{"formula": "Sr2(CN2)F2", "sg": "P-3m1, #164", "xc": "r2SCAN+rVV10", "mean atomic volume [A^3/atom]": 16.6}
{"formula": "ordered Na0.875Li0.125", "sg": "P4/mmm, #123", "case": "dilute Cu impurity", "xc": "DFT-r2SCAN", "heat of solution at saturation minus that from the element [eV]": 0.07}
{"formula": "CdSbP", "sg": "C2", "xc": "r2SCAN+rVV10", "ρ [g/cm3]": 5.58, "signed distance to the hull of all other phases (positive above) [meV/atom]": 64, "atomization energy per atom [eV atom⁻¹]": 2.60}
{"formula": "Li2AuSc2O4Cl", "sg": "R-3m, #166", "xc": "the study of doping limits (r2SCAN, against HSE06's band edges)", "E_C − E_F at the n-type doping limit [eV]": 2.70}
{"formula": "silver rhodium sulfide Ag47RhS24", "sg": "Amm2, #38", "xc": "r2SCANh", "enthalpy of formation [eV atom⁻¹]": -0.14}
{"formula": "intermetallic Os2TiSn", "sg": "Fm-3m, #225", "case": "(311) facet", "xc": "r2SCAN+rVV10", "surface energy [J/m²]": 2.93}
{"formula": "intermetallic CaAu", "sg": "Pnma, #62", "xc": "DFT-r2SCAN", "ρ [g/cm3]": 7.84, "signed distance to the hull of all other phases (positive above) [meV/atom]": -45, "atomization energy per atom [eV atom⁻¹]": 3.60, "density of states at the Fermi level [per eV per atom]": 0.48}
{"formula": "tungsten osmium nitride W2OsN", "sg": "P6_3/mmc, #194", "xc": "DFT-r2SCAN", "compression modulus [GPa]": 391}
{"formula": "LaAlSi2S6", "sg": "R3, #146", "xc": "an estimate of Ce³⁺'s light (r2SCAN+U ΔSCF and a learned potential's force constants, scaled to measurement)", "predicted energy of the 5d–4f luminescence of Ce³⁺ [eV]": 2.29}
{"formula": "Rh5Cd2B2As", "sg": "P4/mbm, #127", "xc": "DFT (LDA)", "modulus of rigidity (G) [GPa]": 69, "Young's modulus of elasticity [GPa]": 188}
{"formula": "HfSnS3", "sg": "Pnma", "xc": "DFT-HSE06", "calculated smallest direct band-gap energy E_g,dir [eV]": 1.67}
{"formula": "cesium palladium iodide Cs8PdI6", "sg": "Fm-3m, #225", "xc": "r2SCAN+rVV10", "enthalpy of formation [eV atom⁻¹]": -1.37}
{"formula": "sphalerite-type CdTe", "case": "(331) facet", "xc": "r2SCAN+rVV10", "remark": "may be polar", "surface energy [J/m²]": 0.49}
{"formula": "Ni2MnO3", "sg": "Fm-3m", "xc": "DFT-HSE06", "calculated band gap [eV]": 2.39}
{"formula": "ordered BeSiAs0.5P1.5", "sg": "C2, #5", "case": "Li_{Be} defect", "xc": "a hydrogen-like model (on r2SCAN's band mass)", "remark": "a hydrogen-like estimate", "ionization energy of the deepest defect level, measured from the nearer band edge [eV]": 0.06, "acceptor transition level of the dopant relative to the valence-band maximum [eV]": 0.06}
{"formula": "HfTiSiSe2", "sg": "P4/nmm, #129", "xc": "DFT-r2SCAN", "ρ [g/cm3]": 7.27, "signed distance to the hull of all other phases (positive above) [meV/atom]": 103, "atomization energy per atom [eV atom⁻¹]": 5.32, "density of states at the Fermi level [per eV per atom]": 0.39}
{"formula": "zinc molybdenum oxide Zn2MoO4", "sg": "P4_122, #91", "xc": "DFT-r2SCAN", "compression modulus [GPa]": 186}
{"formula": "ThAsS", "sg": "P4/nmm, #129", "xc": "DFT-r2SCAN", "ρ [g/cm3]": 8.31, "signed distance to the hull of all other phases (positive above) [meV/atom]": 29, "atomization energy per atom [eV atom⁻¹]": 5.68, "density of states at the Fermi level [per eV per atom]": 0.34}
{"formula": "RbSiTe2", "sg": "I-42m, #121", "xc": "DFT-r2SCAN", "mean atomic volume [A^3/atom]": 48.5}
{"formula": "indium titanium oxide In4TiO4", "sg": "I-4, #82", "case": "(110) facet", "xc": "r2SCAN+rVV10", "remark": "perhaps lowered by a distortion", "surface energy [J/m²]": 0.33}
{"formula": "CeTaNb2C4", "sg": "R-3m", "xc": "DFT-r2SCAN", "mean atomic volume [A^3/atom]": 12.3}
{"formula": "Th2Cu3Ag", "sg": "P6/mmm", "case": "neutral Cu vacancy, Cu-rich", "xc": "DFT-r2SCAN", "E_f [eV]": 1.19}
{"formula": "potassium lanthanum zirconium oxide KLaZr7O16", "sg": "R3, #146", "xc": "DFT-r2SCAN", "net magnetization [μ_B/atom]": 0.00}
{"formula": "Y(BF4)3", "sg": "Fm-3c, #226", "xc": "DFT-r2SCAN", "Wulff-averaged surface energy [J/m²]": 0.22, "percentage area of the main crystallographic form in the equilibrium habit [%]": 100, "Wulff shape flatness": 1, "degree of elongation of the equilibrium particle shape": 1, "Wulff crystal sphericity": 0.81, "formation energy of a 5 nm nanoparticle [eV atom⁻¹]": -3.356}
{"formula": "intermetallic Li5Au4", "sg": "P-3m1, #164", "case": "(11-20) facet, slab: large", "xc": "DFT-r2SCAN", "remark": "relaxed again to a volume 8% larger than its try's", "E_ads(H) from r2SCAN [eV]": -0.23}
{"formula": "vanadium sulfide V17S32", "sg": "C2/m, #12", "xc": "DFT-r2SCAN", "maximum magnetic moment on an individual atom [Bohr magnetons]": 1.73, "saturation magnetic polarisation J_s [T]": 0.28, "ferromagnetic stabilization energy relative to the lowest competing magnetic order [meV per magnetic atom]": 4}
{"formula": "Zr7Pb3C4H4", "sg": "R-3m, #166", "xc": "DFT-PBEsol", "mean atomic volume [A^3/atom]": 14.7}
{"formula": "BiPS4", "sg": "Ibca, #73", "xc": "DFT-HSE06", "calculated band gap [eV]": 2.29}
{"formula": "LiCa2IBr2ClF", "sg": "P1, #1", "case": "(01-1) facet", "xc": "r2SCAN+rVV10", "surface energy [J/m²]": 0.13}
{"formula": "silver zirconium oxide Ag2ZrO3", "sg": "C2/m, #12", "xc": "the study of doping limits (r2SCAN, against HSE06's band edges)", "E_C − E_F at the n-type doping limit [eV]": 1.57}
{"formula": "CdHPO3", "sg": "R-3, #148", "xc": "DFT-HSE06", "calculated band gap [eV]": 5.30}
{"formula": "rubidium lithium aluminum arsenide Rb2LiAlAs2", "sg": "Pmmn, #59", "xc": "HSE06+D3", "calculated band gap [eV]": 1.05}